Calculated properties

DD-r²SCAN predicts that arsenic incorporated on the oxygen sublattice in β-gallium oxide (O site with Ga coordination number 4 and average bond distance 2.01 Å, supercell moment 0 μB for charge +5, 1 μB for charge +4) (remark: it has rearranged away from the named sites; the same atoms are lower as another defect; one charge is never the lowest (negative U); an unsure charge correction) has a mass-weighted structural difference ΔQ = (Σ m_i ΔR_i²)^½ between charge states +5 and +4 of 4.04 amu^½ Å and a maximum atomic displacement between charge states +5 and +4 of 0.30 Å. ωB97M-V//ωB97X-D3(BJ) predicts that gaseous AlCl(OiPr)⁻ (anion of: chloro(isopropoxo)aluminium) has a 2S+1 (ground state) of 1. PBEsol on HSE06 geometries predicts that tungsten at an interstitial site in 4H-silicon carbide (4H polytype, charge +1, spin 1/2, about C3v symmetry, nucleus: C with 4 Si at 1.82 to 2.05 Å and 1 W at 2.19 Å, 2.19 Å from the atom with the most spin, mean of 3 alike) has an isotropic ¹³C hyperfine coupling constant of 0.43 MHz, an axial component b of the carbon-13 hyperfine tensor (A∥ = a + 2b) of 5.46 MHz and an integrated spin magnetization in the atom's Voronoi volume of 0.069 electrons. r²SCAN+rVV10 gives SiH(NMe2)3 adsorbed on Si(111), with one H on each top Si atom (intact molecule, surface coverage 0.87 nm^-2) an energy cost of deforming the surface to its adsorbed geometry of 0.02 eV, a ΔE_def of the adsorbate of 0.02 eV, an adsorbate-surface interaction energy E_int at the adsorbed geometry of -0.52 eV and a non-local dispersion part of the adsorption energy of -0.44 eV. RPBE on PBEsol geometries gives silver solute on a ruthenium site at an edge ⟨a⟩ dislocation on the basal plane of ruthenium (Ru) (P6_3/mmc, no. 194) (1/3⟨11-20⟩(0001) slip system, line direction ξ = ⟨1-100⟩, 1 defect per 9.3 Å of line length) (remark: the same calculation in r2SCAN missed its lab check in other metals) a dislocation binding energy E_b (E_b > 0 means attraction) of 1.58 eV. r²SCAN+rVV10 on rev-vdW-DF2 geometries predicts that an ordered monolayer of the amine C8H19N (R-NH2 → RNH2*, R = octyl) on unmodified HfO2(-111) in the monoclinic phase (molecular coverage 2.29 nm⁻², 1 per periodic cell) (remark: not checked against measurements) has a monolayer formation energy per molecule from the uncoated substrate and the vapor (negative values favorable) of -2.12 eV. HSE06 on r²SCAN+rVV10 geometries predicts that Y-doped anatase TiO2 with 2 Y substituting for Ti and 1 oxygen vacancy per 16 formula units (lowest-energy config. found, stress σ = 0, s.g. P1) (remark: not checked against measurements; the anatase cell is probably only metastable) has a theoretical band gap of 3.79 eV. r²SCAN + Boltzmann transport with a constant mean free path predicts that B1 La1 Ni4 (P6/mmm, no. 191) (structure optimized with r2SCAN) (remark: this method missed its lab check; so anisotropic that a polycrystal's value can lie far from the mean) has a normal Hall coefficient at 295 K (low field along a, negative for n-type conduction) of 1.73 ×10⁻¹⁰ m³/C, a normal Hall coefficient at 295 K in a weak magnetic field parallel to c (negative for n-type conduction) of 5.34 ×10⁻¹⁰ m³/C and a directionally averaged low-field Hall coefficient R_0 at T = 295 K of 2.93 ×10⁻¹⁰ m³/C. r2SCAN gives N_O in low-density a-InGaZnO4 (4.75 g/cm³) (n-type limit (E_F at the CBM), chemical potentials set by ½N2 and ½O2, original first shell of the O site: Ga at 1.86 Å, Zn at 1.96, 2.00 and 2.07 Å) (remark: a learned potential made the glass; not checked against measurements, and a related check on crystals missed; one site in one model; the holes would rather be in the valence band) a formation energy in charge state +1 of 6.29 eV. ωB97M-V//ωB97X-D3(BJ) predicts that the gas-phase dissociation BBr3(SMe2) → BBr3 + Me2S (remark: not checked against measurements) has a D_0 of 0.82 eV. scalar-relativistic r²SCAN predicts that the zinc–bismuth neutral-atom pair in isolation (lowest potential curve found, separated-atom asymptote set to zero) (remark: not checked against measurements; lacks spin-orbit coupling, which matters here) has an interaction energy at a separation of 1.8 Å of 5.989 eV, an interaction energy at a separation of 2 Å of 2.272 eV, an interaction energy at a separation of 2.2 Å of 0.761 eV, an interaction energy at a separation of 2.4 Å of 0.120 eV, an interaction energy at a separation of 2.6 Å of -0.230 eV and an interaction energy at a separation of 2.8 Å of -0.326 eV. optB88-vdW//rev-vdW-DF2 gives the reaction Mo(N(CH3)2)4(NH)* → Mo(N(CH3)2)3(NH)* + N(CH3)2* on Mo/N-terminated β-Mo2N(001) (remark: the same calculation in rev-vdW-DF2 missed its lab check) a reaction barrier measured from the adsorbed reactant of 0.28 eV. ωB97M-V/SMD//B3LYP-D4 gives the transition state of the first step in aqueous-phase Si-O cleavage of the SiO2 model compound Si(OH)3-OSi(OH)3 by H2O (3 further explicit waters, in pure water, associative path; at this point: Si-O forms and 2 H transfers) a bond order (Wiberg) of the Si–O linkage to the departing fragment of 0.63, an IAO net charge q(Si) of the central atom of 1.87 e, an IAO charge on the leaving O of -1.03 e and a bond order (Wiberg) of the nascent Si–O bond of 0.52. r²SCAN with HSE06 band edges predicts that interstitial K in B-Ta2O5 (C2/c) (remark: a lower state may be missing) has a highest thermodynamically stable charge state of 1 e and a lowest stable defect charge state of 0.00 e. rev-vdW-DF2 on r²SCAN+rVV10 geometries gives one NO molecule in P-doped amorphous SiO2 (PSG) with eight Si atoms for every P atom (simulation cell Si32P4O74) (remark: not checked against measurements; the glass is a bond-switching model; the search can miss sites where the gas takes an electron or reacts) a median over 5 cells of the minimum solution energy (relative to the free gas, negative if bound) of -0.26 eV. r²SCAN molecular dynamics predicts that one impact of a neutral 6.8 eV Xe atom on clean (111)-oriented platinum surface (target at 0 K, bombarded at 45° to the normal, line of incidence 0.88 and 1.29 Å from two Pt atoms in the top surface plane, depth zero at the highest host atom, negative on the vacuum side) (remark: one trajectory, not a mean) has a total kinetic energy of the slab atoms after 119.5 fs of 0.90 eV, a total kinetic energy of the slab atoms after 143 fs of 2.32 eV, a total kinetic energy of the slab atoms after 202.8 fs of 1.47 eV, a total kinetic energy of the slab atoms after 232.1 fs of 1.17 eV, a total kinetic energy of the slab atoms after 261.4 fs of 1.26 eV and a total kinetic energy of the slab atoms after 320.4 fs of 1.61 eV.